DFT results

Task: estimate the r2SCAN on HSE06 geometries result for the complex formed by an yttrium substitutional on zirconium and a hafnium substitutional on zirconium in monoclinic ZrO2 (charge +1, spin 1, about C1 symmetry, nucleus: O with 2 Zr at 2.01 to 2.14 Å and 1 Y at 2.17 Å, 2.83 Å from the atom with the most spin).
Answer: ¹⁷O CQ -0.91 MHz and net spin within the atom's Voronoi cell 0.056 electrons

Q: What does DD-PBE0 on HSE06 geometries give for the complex formed by a titanium substitutional on gallium and a carbon substitutional on oxygen in monoclinic Ga2O3 (charge 0, spin 1/2, on the Ga site with 6 O at a mean 2.00 Å and the O site with 3 Ga at a mean 1.87 Å, about Cs symmetry, nucleus: O with 2 Ga at 1.85 to 2.00 Å and 1 Ti at 1.92 Å, 2.89 Å from the atom with the most spin, mean of 2 alike) (remark: this charge is never the stable one; the sign means little, as η is near 1)?
A: The ¹⁷O CQ is 3.69 MHz.

Task: estimate the r2SCAN on HSE06 geometries result for Ga on Al's site next to a vacancy of O in θ-Al2O3 (C2/m) (charge +1, spin 1/2, on the Al site with 4 O at a mean 1.77 Å and the O site with 3 Al at a mean 1.83 Å, about Cs symmetry, nucleus: O with 3 Al at 1.75 to 1.89 Å, 3.12 Å from the atom with the most spin, mean of 2 alike) (remark: this charge is never the stable one).
Answer: ¹⁷O CQ 2.55 MHz and net spin within the atom's Voronoi cell 0.025 electrons

Q: What does r2SCAN on HSE06 geometries give for the complex formed by a zirconium substitutional on hafnium and a nitrogen substitutional on oxygen in monoclinic HfO2 (P21/c, no. 14) (charge +2, spin 1/2, on the O site with 3 Hf at a mean 2.08 Å, about C1 symmetry, nucleus: O with 3 Hf at 2.05 to 2.11 Å, 2.69 Å from the atom with the most spin)?
A: The ¹⁷O CQ is -0.79 MHz and the net spin within the atom's Voronoi cell is 0.032 electrons.

Task: estimate the HSE06 result for a titanium substitutional on hafnium in tetragonal HfSiO4 (I41/amd, no. 141) (charge -1, spin 1/2, about D2d symmetry, nucleus: O with 1 Si at 1.63 Å and 2 Hf at 2.11 to 2.25 Å, 4.35 Å from the atom with the most spin, mean of 8 alike) (remark: the sign means little, as η is near 1).
Answer: ¹⁷O CQ -2.84 MHz and asymmetry of the EFG tensor 0.93

Task: estimate the r2SCAN on HSE06 geometries result for Cd on Ge's site in rutile GeO2 (P42/mnm) (charge -1, spin 1/2, about D2h symmetry, nucleus: O with 2 Ge at 1.83 to 1.85 Å and 1 Cd at 2.07 Å, 2.07 Å from the atom with the most spin, mean of 4 alike).
Answer: ¹⁷O CQ 8.12 MHz and net spin within the atom's Voronoi cell 0.167 electrons

Q: What does r2SCAN on HSE06 geometries give for a ruthenium substitutional on titanium in rutile TiO2 (charge +3, spin 1/2, about Cs symmetry, nucleus: O with 3 Ti at 1.88 to 1.99 Å, 5.45 Å from the atom with the most spin, mean of 4 alike)?
A: The ¹⁷O CQ is 1.39 MHz and the net spin within the atom's Voronoi cell is 0.001 electrons.

Task: estimate the DD-PBE0 on HSE06 geometries result for the complex formed by an oxygen-site vacancy and a sodium substitutional on magnesium in cubic magnesium oxide MgO (Fm-3m, no. 225) (charge 0, spin 1/2, about C4v symmetry, nucleus: O with 6 Mg at 2.09 to 2.13 Å, 2.09 Å from the atom with the most spin, mean of 4 alike) (remark: the sign means little, as η is near 1).
Answer: ¹⁷O CQ -0.47 MHz

Q: What does r2SCAN on HSE06 geometries give for a cobalt substitutional on lanthanum in hexagonal La2O3 (charge +2, spin 3, about Cs symmetry, nucleus: O with 5 La at 2.67 to 2.81 Å and 4 O at 2.96 to 2.98 Å, 3.35 Å from the atom with the most spin) (remark: a lower, rearranged state exists)?
A: The ¹⁷O CQ is -14.5 MHz and the net spin within the atom's Voronoi cell is 0.821 electrons.

Task: estimate the DD-PBE0 on HSE06 geometries result for N on O's site next to P on Si's site in ZrSiO4 (I41/amd) (charge -1, spin 1/2, about C1 symmetry, nucleus: O with 1 Si at 1.61 Å and 2 Zr at 2.19 to 2.20 Å, 2.2 Å from the atom with the most spin) (remark: this charge is never the stable one; the sign means little, as η is near 1).
Answer: ¹⁷O CQ -2.74 MHz

Task: estimate the r2SCAN on HSE06 geometries result for the complex formed by a sulfur substitutional on oxygen and a nitrogen substitutional on oxygen in alpha-quartz SiO2 (P3221, no. 154) (charge 0, spin 1/2, about C1 symmetry, nucleus: O with 2 Si at 1.60 to 1.61 Å, 5.37 Å from the atom with the most spin).
Answer: ¹⁷O CQ -5.13 MHz and net spin within the atom's Voronoi cell 0.011 electrons

Task: estimate the r2SCAN on HSE06 geometries result for a cobalt substitutional on hafnium in ordered Hf0.5Zr0.5O2 (Pc, no. 7) (polar orthorhombic phase, Hf and Zr in alternate (001) planes, charge +1, spin 1, about C1 symmetry, nucleus: O with 2 Hf at 2.01 to 2.23 Å and 1 Zr at 2.16 Å, 4.01 Å from the atom with the most spin) (remark: a lower, rearranged state exists; the ground state is unsure).
Answer: ¹⁷O CQ 1.58 MHz and net spin within the atom's Voronoi cell 0.050 electrons